Calculated properties

With r2SCAN, we obtain for Hf2SnO6 in Pca21 a formation energy of -3.13 eV/atom. Calculations on intermetallic Hf₃RhIr₂Al₃ in P6̄2m with r2SCAN yield a net magnetization of 0.00 μB per atom. With HSE06, we obtain for LaYF₆ (lanthanum yttrium fluoride) in Pmn2₁ a computed energy gap of 9.74 eV. Calculations on Dy₂CoTcO₆ (dysprosium cobalt technetium oxide) in P2₁/m with r2SCAN yield a density ρ of 8.36 g cm⁻³ and an energy above the convex hull of competing phases of 22 meV per atom. Calculations on HgReCl₆ (mercury rhenium chloride) in R3 with r²SCAN+rVV10 yield a maximum local magnetic moment of 1.74 μ_B, a magnetisation μ_0M of 0.00 T and a ferromagnetic stabilization energy relative to the lowest competing magnetic order of -41 meV per magnetic atom. With r²SCAN+rVV10, we obtain for K2NaTlP2 in Ibam a mean atomic volume of 27.5 Å3/atom. Calculations on LiMnCrF₆ (lithium manganese chromium fluoride) in R3 with PBE yield a density ρ of 3.39 g cm⁻³, an energy above the convex hull of competing phases of 1 meV per atom and a cohesion energy of 4.46 eV/atom. Experimentally, LiMnCrF6 (trigonal, P321) has a density of 3.698 g/cm³ (X-ray density). Calculations on Na2GaAlTe4 in I-42m with r2SCAN yield a formation energy of -0.77 eV/atom.